Q: What does HSE give for MnBaSb$_{2}$ (P4/nmm) (remark: doubtful: it includes the strain energy of another functional's geometry)?
A: The ΔH$_{f}$ is -0.82 eV/atom.